Q: What does WC give for BeAg2SiTe2Se2 (space group C2, no. 5) (remark: doubtful)?
A: The harmonic average of the effective mass of holes over crystal directions is 0.723 m_e.

Q: What does rMS-RPBEl give for AgAlSSe (space group Cc, no. 9)?
A: The harmonic average of the effective mass of holes over crystal directions is 0.637 m_e.